HSE06 gives B_Al or B_In at the In$_{0.5}$Al$_{0.5}$As/InP(001) interface (1.43×10¹⁴/cm²) an E$_{rel}$ (In site, InP interior, main interface site = 0) of 0.09 eV, an E(In site, InP atomic layer 3) − E(main interface site) of 0.00 eV, an impurity energy on the In sublattice in the first atomic plane of InP, referenced to the principal interfacial site of 0.03 eV and an E$_{rel}$ (Al site, In$_{0.5}$Al$_{0.5}$As interior, main interface site = 0) of 0.18 eV.